At the G0W0@ωB97X-D3(BJ)//ωB97X-D3(BJ) level, gaseous HfCl2(OEt) (name: dichloro(ethoxo)hafnium) (remark: not checked against measurements) shows a negative of the energy of occupied level 1 relative to vacuum, counted from the highest, degenerate levels grouped of 7.3 eV, a negative of the energy of occupied level 2 relative to vacuum, counted from the highest, degenerate levels grouped of 11.3 eV, a negative of the energy of occupied level 3 relative to vacuum, counted from the highest, degenerate levels grouped of 11.6 eV, a negative of the energy of occupied level 4 relative to vacuum, counted from the highest, degenerate levels grouped of 11.9 eV, a negative of the energy of occupied level 5 relative to vacuum, counted from the highest, degenerate levels grouped of 11.9 eV and a negative of the energy of occupied level 6 relative to vacuum, counted from the highest, degenerate levels grouped of 12.1 eV.
According to PBEsol on HSE06 geometries, the Al_Ge-P_Ge associate in alpha-quartz germania (charge +1, spin 1/2, about C1 symmetry, nucleus: Ge with 4 O at 1.72 to 1.83 Å, 1.83 Å from the atom with the most spin) (remark: HSE06, which gave the structure, may spread the hole too far; the isotropic part lacks core polarization) has a ⁷³Ge isotropic HF parameter a of 10.7 MHz and a ⁷³Ge anisotropic hf coupling A_aniso (A∥ = A_iso + 2A_aniso) of 0.25 MHz.
At the HSE06 level, the Ge_Zr-Oᵢ associate in monoclinic zirconium dioxide (P2₁/c) (charge +1, spin 1/2, about C1 symmetry, nucleus: Zr with 8 O at 2.07 to 2.83 Å, 2.21 Å from the atom with the most spin) (remark: the isotropic part is numerically unsure by about 3 MHz; the isotropic part lacks core polarization) shows an A(⁹¹Zr) principal value (smallest in magnitude) of 0.52 MHz, a ⁹¹Zr principal hyperfine coupling constant of intermediate magnitude of 0.79 MHz and a largest-magnitude principal value of the ⁹¹Zr hyperfine tensor of -3.24 MHz.
According to HSE06 on r2SCAN geometries, a Ga atom (bonded to 4 O; 2.95 Å from the defect) at an O vacancy (charge +2; the missing O was bonded to 1 Ga and 3 Zn; nearest metals Ga at 1.8 Å, Zn at 2.0 Å, Zn at 2.3 Å, Zn at 2.5 Å and Ga at 2.9 Å) in amorphous In-Ga-Zn-O (In:Ga:Zn = 1:1:4) (remark: such values missed their lab check; a learned potential made the glass) has a C_Q (e²qQ/h) of ⁷¹Ga of 23.5 MHz.
According to LC-ωPBE-D3(BJ)/SMD//B3LYP-D4 with no outer waters and a literature proton hydration energy, the aqueous half-reaction [WOF₃(OH)(H₂O)] + e⁻ ⇌ [WOF₃(OH)(H₂O)]⁻ (remark: the same calculation in ωB97M-V/SMD missed its lab check; the method's mean absolute error on like measurements is 0.44 V) has a standard electrode potential relative to the standard hydrogen electrode (SHE) of -0.21 V.
At the r2SCAN on HSE06 geometries level, the Lu_Hf-Zr_Hf associate in monoclinic hafnia (charge +1, spin 1, about C1 symmetry, nucleus: O with 1 Zr at 2.07 Å, 1 Hf at 2.10 Å, 1 O at 2.34 Å and 1 Lu at 2.43 Å, 2.95 Å from the atom with the most spin) shows a ¹⁷O quadrupolar coupling constant CQ of -7.74 MHz and a local spin population from Voronoi analysis of 0.449 electrons.
According to r2SCAN, the As_Si-Nᵢ associate in 4H-silicon carbide (4H polytype, charge +1, C1 symmetry, local vibrational mode: the 3rd highest of 4) (remark: may lie within the host's longitudinal optical band) has a change in harmonic vibrational frequency when carbon-13 replaces one carbon-12 atom 1.35 Å from the defect's nitrogen of -30.3 cm⁻¹.
According to binary-encounter-Bethe (BEB) theory on G0W0 levels//ωB97X-D3(BJ), gaseous GaCl2(NH3) (name: amminedichlorogallium) (remark: this method missed its lab check) has a maximum total electron ionization cross section σ_max of 13.5 Å².
According to LAK on r2SCAN geometries, a Zn atom (bonded to 3 O; 3.82 Å from the defect) at an O vacancy (charge +2; the missing O was bonded to 1 In, 1 Ga and 2 Zn; nearest metals Ga at 2.2 Å, Zn at 2.2 Å, Zn at 2.3 Å, In at 2.5 Å and Zn at 2.9 Å) in amorphous In-Ga-Zn-O (In:Ga:Zn = 1:3:6) (remark: such values missed their lab check; a learned potential made the glass) has a C_Q(⁶⁷Zn) of 60.0 MHz.
According to r2SCAN, an O atom (of a hydroxyl; neighbours In at 2.23 Å (which has 6 O), In at 2.24 Å (6 O), Zn at 2.34 Å (6 O); H at 0.974 Å; 0.97 Å from the defect) at interstitial H (charge +1; as a hydroxyl; nearest metals In at 2.4 Å, Zn at 2.5 Å, Zn at 2.6 Å, In at 2.6 Å and In at 2.6 Å) in amorphous In-Ga-Zn oxide (In:Ga:Zn = 3:1:1) (remark: not checked against measurements; a learned potential made the glass; without the cell's charged background, about 0.2 eV higher per unit of positive charge; with the core hole its sign may differ) has an initial-state contribution to the O 1s binding energy shift from the average over O atoms in the defect-free film of 0.46 eV and a defect-induced initial-state shift in the O 1s binding energy of the same atom of 1.34 eV.
At the r2SCAN molecular dynamics level, the recoil ejection of SiI from the surface of Si(111) with an on-top H monolayer (one per top Si) in which I replaces H at an areal density of 5.2 nm⁻² (kick along the outward normal to the group SiI as a whole, which has 3 Si-Si bonds to the surface and whose Si lies 2.45 Å below the highest atom, 1.15 nm² cell at 0 K, one trajectory after a recoil of 29.17 eV, the departing fragment being the kicked atoms with any ligands that hung on them, less any that have broken away) shows a maximum backward pull on the departing fragment of 4.38 eV/Å and a rise of the leaving fragment at the point of greatest force pulling it back of 1.22 Å.
According to HISS, Be on Ga's site next to Ca on Ga's site in wurtzite GaN (P63mc) (net spin 1 μB at charge +1 and 0 μB at charge 0) (remark: such values missed their lab check) has a vertical luminescence energy for conduction-band electron capture, initial defect charge +1 of 2.05 eV and a vertical photoionization energy for hole emission from charge state +1 of 2.01 eV.
According to r2SCAN ΔSCF on r2SCAN+rVV10 geometries, a C atom (in a molecule with no bond to the surface; bonded to H, C and 2 Co) of intact adsorbed dicobalt hexacarbonyl tert-butylacetylene on α-cristobalite SiO2(101) with 4.9 single silanols per nm² (coverage 0.61 per nm²) (remark: its lab check passed, but had no case like this) has a C 1s BE (vs. E_vac of the adsorbate-free surface, one-point calibration to experiment) of 289.70 eV.
According to r2SCAN-D4//ωB97X-D3(BJ), the reactant complex of the gas-phase protolysis Rh(acac)(cod) + H2O2 → Rh(OOH)(cod) + Hacac (singlet; Hacac: acetylacetone (enol), acac: acetylacetonate, cod: 1,5-cyclooctadiene) (remark: not checked against measurements) has a relative enthalpy ΔH at 298 K (isolated reactants taken as zero) of -31.8 kJ mol⁻¹.
According to LAK on r2SCAN geometries, an O atom (bonded to 2 In and 1 Zn; to 2 In and 2 Zn without the defect; 3.69 Å from the defect) at an O vacancy with one H 3.6 Å away (charge -1; as H on metal; the missing O was bonded to 2 In and 1 Zn; the metals nearest to the vacant site are Zn at 1.4 Å, Ga at 1.5 Å, In at 2.4 Å, Zn at 2.9 Å and Zn at 3.5 Å) in melt-quenched amorphous InGaZnO₄ (quench rate 3 K/ps) (remark: such values missed their lab check; a learned potential made the glass; metals trap two of the electrons, and in HSE06 such forms are almost never as stable as charge +1; the sign means little, as η is near 1) has a C_Q (e²qQ/h) of ¹⁷O of -2.84 MHz.
According to DD-RSH-CAM, a Ga_Mg center in CdMg₃Te₄ (P-43m) (ordered phase of the alloy) (remark: spin-orbit coupling matters here, and is left out; a charge may not be stable; this method missed its lab check) has a transition level ε(+/0) measured from the VBM of 2.53 eV, a transition level ε(+/0) measured down from the CBM of 0.82 eV, a transition level ε(0/−) measured from the VBM of 2.55 eV and a transition level ε(0/−) measured down from the CBM of 0.81 eV.
According to HSE06 on r2SCAN geometries, an In atom (neighbours O at 2.11, 2.12 and 2.18 Å; nearest metal Zn at 2.85 Å; 1.72 Å from the defect) with the most spin in its sphere at an O vacancy with one H 2.7 Å away (charge 0; as H on metal; the missing O was bonded to 1 In and 2 Zn; the metals nearest to the vacant site are In at 1.7 Å, Zn at 2.2 Å, Zn at 2.5 Å, Zn at 2.6 Å and Zn at 3.1 Å) in amorphous In-Zn oxide (In:Zn = 1:5) (remark: a learned potential made the glass; this form is never the stable one in HSE06) has a site-projected s spin magnetisation (PAW sphere) of 0.165 electrons, a spin-up minus spin-down p occupancy of the atom's PAW sphere of 0.101 electrons and a l = 2 spin population in the atom's PAW augmentation sphere of 0.003 electrons.
At the TASK level, an O vacancy near the interface of HfO2/SiO2 on Si(001) (1.8 Å into the amorphous HfO2 from interface 3, the second interface of SiO2 with HfO2, at a site bonded to 3 Hf) (remark: one site in one model; one charge is only metastable; the same calculation in HSE06 missed its lab check) shows a +1/0 trap level above the silicon valence band edge of 1.08 eV.
According to r2SCAN + T-matrix and Boltzmann transport, Cd on Si's site in zinc-blende GeSi (F-43m) (ordered model, charge -2, no free-carrier scattering, 1e20 defects/cm³) (remark: this method missed its lab check on dopants that give free carriers; the real, disordered material conducts heat much less well) has a lattice thermal conductivity at 300 K with defect scattering from the mass difference only of 61.0 W/m·K and a lattice thermal conductivity at 300 K with defect scattering from force-constant changes only of 57.3 W/m·K.
At the RPBE on rescaled r2SCAN geometries level, one S atom captured by the N monovacancy in AlN₂Ti (I4₁/amd) (remark: not checked against measurements; the small cell strains the interstitial, raising its energy) shows a log₁₀ cv for 50% S trapping at 100 °C (cv in vacancies per host atom) of -76.5, a log₁₀ cv for 50% S trapping at 400 °C (cv in vacancies per host atom) of -42.3 and a log₁₀ cv for 50% S trapping at 800 °C (cv in vacancies per host atom) of -26.5.
According to r2SCAN+rVV10, monolayer SnS₂ supported by a polar CuBiP₂S₆ monolayer (√3×√3 on 1×1 cells, rotated by 30°, the polar layer strained to fit) (remark: not checked against measurements) has an in-plane biaxial strain of the CuBiP₂S₆ layer of 1.29 %, an absolute electrostatic potential step across an isolated CuBiP₂S₆ layer on this lattice of 0.279 V and an in-plane biaxial strain of the SnS₂ layer of 0.00 %.
At the TASK on r2SCAN geometries level, anatase-phase TiO₂ (space group I41/amd) with 1.56% of the O atoms replaced by H (9.1×10²⁰ cm⁻³) (neutral dopants arranged periodically, fixed undoped r2SCAN cell, without spin-orbit interaction) (remark: not checked against measurements) shows a number of free electrons per dopant atom of 1.
According to optB88-vdW//rev-vdW-DF2, CH₂CCHC(CH)O(a) → CH₂CCHCO(a) + CH(a), RuAl(110), Al/Ru termination (remark: not checked against measurements) has a ΔE_rxn (species adsorbed separately) of -0.20 eV.
According to rev-vdW-DF2, Ir(C5H7O2)(CO)₂ adsorbed on Ir(211) with 4.4 preadsorbed Al per nm² (1.82 nm² cell, acac: acetylacetonate) (remark: an adsorbed state may be short-lived) has a net atoms-in-molecules (AIM) charge of the adsorbate of -1.84 e, an adsorption-induced work function shift Δφ of -0.37 eV and a highest harmonic wavenumber of the adsorbate of 3113 cm⁻¹.
According to r2SCAN on r2SCAN+rVV10 geometries, the reaction Si-N + HCl → Si-Cl + H-N of one molecule with one Si-N bond in Si₄O₅N₂ in non-crystalline form (for one 1.75 Å bond between the attacked Si (bound to 2 O, 2 N) and the leaving N (bound to 3 Si, at 115° and 129° to the bond), selected for a low-energy transition state) (remark: barely checked against measurements; a learned potential made the glass; probably about 0.2 eV too low, to judge by coupled cluster on molecules; the attacked bond doesn't fully break) has an ETS (vs. free gas + empty glass) of 0.33 eV and a ΔE‡ relative to the molecule's lowest minimum beside the bond of 0.54 eV.
According to DD-PBE0 on HSE06 geometries, the Ga_Hf-La_Hf associate in HZO (HfZrO₄) (Pc) (polar orthorhombic phase, Hf and Zr in alternate (001) planes, charge -1, spin 1/2, about C1 symmetry, nucleus: O with 2 Hf at 2.07 to 2.12 Å and 1 Zr at 2.15 Å, 2.62 Å from the atom with the most spin) (remark: this charge is never the stable one) has a Fermi contact hyperfine coupling a_iso of ¹⁷O of -6.88 MHz, an axial component of the ¹⁷O hyperfine tensor, (A∥ − A_iso)/2 of -6.71 MHz, a ¹⁷O quadrupolar coupling constant CQ of 1.60 MHz and a local spin population from Voronoi analysis of 0.038 electrons.
At the HISS level, a Ge dangling bond (backed by three O) with B in place of the Ge near the interface of GeO2 on Ge(001) (3.6 Å deep in a-GeO₂, measured from interface 2) (remark: one site in one model; shallow levels aren't counted) shows an equilibrium charge state for any Fermi level position in the Ge gap of 0.00 e.
At the HSE06 level, a Ga dangling bond (backed by two As and one O) with Ge in place of the Ga near the interface of Al2O3 on Ga-terminated GaAs(001) (0.7 Å into the GaAs from interface 1, the upper cation-terminated (001) face of GaAs against Al2O3) (remark: one site in one model; this method missed its lab check) shows a thermodynamic charge transition level ε(+1/0) referenced to the GaAs valence band maximum of 0.04 eV.
According to detailed balance with unit sticking on rev-vdW-DF2, Mo(PhEt)2 adsorbed on Mo(111) (PhEt: ethylbenzene) (remark: this method missed its lab check on binding energies; an adsorbate's ring lies on the surface, and has nearly left its metal; some starts fell apart, so it may be short-lived) has a desorption rate constant at 200 °C, log10(k/s⁻¹) of -10.8, a desorption rate constant at 300 °C, log10(k/s⁻¹) of -5.8 and a desorption rate constant at 400 °C, log10(k/s⁻¹) of -2.3.
According to HSE06 ΔSCF on r2SCAN geometries, an In atom (with a share of the trapped electrons; neighbours O at 2.15, 2.16, 2.19, 2.39 and 2.43 Å; nearest metal In at 2.84 Å; 3.07 Å from the defect) at interstitial H (charge -1; as a hydroxyl; nearest metals Zn at 2.7 Å, In at 2.7 Å, In at 3.1 Å, Zn at 3.2 Å and Ga at 3.3 Å) in amorphous In-Ga-Zn oxide (In:Ga:Zn = 1:4:1) (remark: not checked against measurements; a learned potential made the glass; metals trap two of the electrons, and in HSE06 such forms are almost never as stable as charge +1; without the cell's charged background, about 0.2 eV higher per unit of positive charge) has an indium 3d core-level binding energy minus its mean value in the film without defects of -0.22 eV.
According to RPBE ΔSCF on r2SCAN+rVV10 geometries, a Cl atom (in Cl3Si; bonded to Si, and to Ru of the surface; one of 4 alike) of the adsorbed product of the step Si2Cl6 → SiCl3* + SiCl3* (SiCl3 = trichlorosilyl) on (0001) face of ruthenium with 25% of its hcp hollows filled by oxygen in a 2×2 superstructure (adsorbed at an areal density of 0.99/nm²) (remark: not checked against measurements; the product may have lower forms) has a BE(Cl 2p3/2) + Φ(adsorbate-free surface) − BE(Cl 2p3/2, Cl bonded to Si in Si₂Cl₆ gas) of -1.93 eV.
According to r2SCAN+rVV10//rev-vdW-DF2, the fragmentation Ta(CH₃)₃(NH₂)Cl₂(a) → Ta(CH₃)₃Cl₂(a) + NH₂(a) on (10-11)-oriented ε-TaN with nitrogen termination (remark: this method puts whole depositions too far uphill; a bond is so stretched that an adsorbate may be little more than its pieces; a pose with a barely broken bond is lower) has a ΔE_rxn (species adsorbed separately) of -1.84 eV.